Simulation summary

r2SCAN meta-GGA gives YAuO2 [R-3m] a lattice parameter a of 3.556 Å and a c of 18.08 Å. r2SCAN meta-GGA gives zinc-blende BeS [F-43m] a lattice parameter a of 4.869 Å, a ρ of 2.364 g/cc, a mean NN distance of 2.108 Å and a mean bond length at the Be site for 4-fold coordination of 2.108 Å. Experimentally, it has a = 4.85 Å (zincblende, 298 K) and a density of 2.36 g/cm³ (cubic, 298 K).